Within PBEsol, the band of the rock of CH3 bonded to Si (mixed with the antisymmetric Si-C stretch of CH3 bonded to Si; skeletal bend at Si bonded to three C and O; the 2nd highest in wavenumber of 3 such; 8 modes per cell) on α-cristobalite SiO₂(101) with OSi(CH3)3 and OH surface densities of 2.4 and 2.4 nm⁻², respectively (1.6 nm² cell) (remark: not checked against measurements; one of several forms of this termination; rough, from few k-points) is found to have an infrared intensity (per cell, summed over both in-plane directions) of 270 km/mol.

Mo(NtBu)2(NMe2)2 adsorbed on W(110), with half a layer of O in threefold hollows (2×1) (coverage 0.59 per nm², intact) was studied in rev-vdW-DF2 (remark: not checked against measurements), where its adsorption energy (negative if bound) equals -1.81 eV.

the reaction AlH3(N(CH3)3)* → AlH3* + N(CH3)3* on Al-terminated RuAl(100) precovered with 14.9 Al per nm² (1.07 nm² cell) was studied in harmonic transition-state theory on optB88-vdW//rev-vdW-DF2 (remark: the same calculation in rev-vdW-DF2 missed its lab check on clean surfaces' barriers; the barrier may be far too high, as the path may not begin at the reactant's lowest pose; the layer is metastable; only an estimate, as no saddle converged; may be too fast, as any rise to the separated fragments isn't counted), where its log10 of the reaction probability per collision from the gas (300 °C) equals 0.0.

an isolated pair of neutral Ag and Pt atoms (lowest electronic state found, head-on collision, by centre-of-mass energy) was studied in scalar-relativistic CCSD(T) (remark: not checked against measurements), where its distance of closest approach (at 300 eV) equals 0.985 Å.